When RuIn₂ (P4/mmm) is calculated with DFT-PBEsol, the mean density of states in a window of roughly ±0.4 eV centred on EF is 0.484 states/eV per atom.

When Sr₂Pd₄ZnGe₃ (P4̄m2) is calculated with DFT (LDA), the mean density of states in a window of roughly ±0.4 eV centred on EF is 0.512 states/eV per atom.

We ran DFT-r2SCAN on TaNbV₂Cr₂ (P4̄m2) (2/2 superlattice) and found that its mean density of states in a window of roughly ±0.4 eV centred on EF is 0.556 states/eV per atom.

When Ag₂CuNiIn₄ (P6̄m2) (1/1 superlattice) is calculated with DFT-PBEsol, the mean density of states in a window of roughly ±0.4 eV centred on EF is 0.413 states/eV per atom.

When RhPt2AlGa (Cmmm) (1 + 1 superlattice) is calculated with DFT-PBEsol (remark: doubtful: the k-mesh, or the interpolation on it, may be too coarse), the mean density of states in a window of roughly ±0.4 eV centred on EF is 0.293 states/eV per atom.

When LaAgIn₃ (I4mm) is calculated with r²SCAN+rVV10, the mean density of states in a window of roughly ±0.4 eV centred on EF is 0.309 states/eV per atom.

When ordered Mg₀.₅Cd₀.₅Te (P6̄m2) (2/2 superlattice) is calculated with DFT (LDA), the mean density of states in a window of roughly ±0.4 eV centred on EF is 0.179 states/eV per atom.

When Ti₂Ir₂SiGe (P6̄m2) is calculated with DFT-HSE06, the mean density of states in a window of roughly ±0.4 eV centred on EF is 0.528 states/eV per atom.

We ran DFT-PBEsol on Ti₆GeSb (C2/m) (2/2 superlattice) and found that its mean density of states in a window of roughly ±0.4 eV centred on EF is 1.027 states/eV per atom.

We ran BLYP on 1T-lithium titanium disulfide and found that its mean density of states in a window of roughly ±0.4 eV centred on EF is 0.521 states/eV per atom.

We ran DFT-r2SCAN on AgCu₂I₄ (P4̄2m) and found that its mean density of states in a window of roughly ±0.4 eV centred on EF is 0.780 states/eV per atom.

When Zr₂Ir₄SnSi (Amm2) (1/1 superlattice) is calculated with DFT-r2SCAN, the mean density of states in a window of roughly ±0.4 eV centred on EF is 0.533 states/eV per atom.